Computed values

YCoGa5 [P4/mmm, no. 123] by DFT (r2SCAN) => net moment 0.00 μB per atom
mercurous sulfate [P2/c, no. 13] by r²SCAN+rVV10 => binding energy of chains 253 meV/Å, binding energy of chains without the dispersion term 175 meV/Å
La2Ni4GeP3 [P4mm, no. 99] by DFT (r2SCAN) => energy of formation -0.98 eV per atom
Zr3Al2 [P4_2/mnm, no. 136] by DFT (r2SCAN) (remark: the magnetic order is undecided) => net moment 0.05 μB per atom
BaGa2Se4 [Cccm, no. 66] by r²SCAN+rVV10 => density 4.91 g/cm³, energy above competing phases -29 meV/atom, cohesive energy 4.00 eV/atom [experimental value: density = 4.78 g/cm³ (SrAl2Se4 type, directly measured density)]
Al6Si4Sb [R-3c, no. 167], wavelength: 350, thickness: 10 by DFT (PBEsol) => least plasma energy over polarisations 5.66 eV, ratio of the second-greatest to the greatest of the three principal plasma energies 0.94, reflectance at 350 nm 86 %, plasmonic quality −ε1/ε2 at 350 nm 2.79, lightness L* 95, redness a* 0.00
KNa2BP2 [C2/m] by r²SCAN+rVV10 => change of the mean refractive index with pressure 14.54 10⁻³ per GPa, largest acousto-optic figure of merit for longitudinal sound 17.5 10⁻¹⁵ s³/kg, largest Brillouin figure n⁷p²/ρv 1619 10⁻⁹ m² s/kg
Ba2ZnTeO6 [R-3m, no. 166] by hybrid DFT (HSE06) => energy of formation -2.03 eV per atom
Ca2BeAs2 [P-6m2, no. 187] by r²SCAN+rVV10 => density 3.59 g/cm³, energy above competing phases 193 meV/atom, cohesive energy 3.83 eV/atom, states at Fermi level 0.31 per eV per atom
Zr3Al2C4 [R-3m, no. 166] by r²SCAN+rVV10 => width of the hyperbolic range of photon energy 0.62 eV, chroma C* 11, lightness L* 65, redness a* 6, yellowness b* 10, least plasma energy over polarisations 1.91 eV
antimony telluroiodide [P3m1, no. 156] by r²SCAN+rVV10 => static permittivity 35.8
ferruccite (sodium tetrafluoroborate) by hybrid DFT (HSE06) => static permittivity 4.7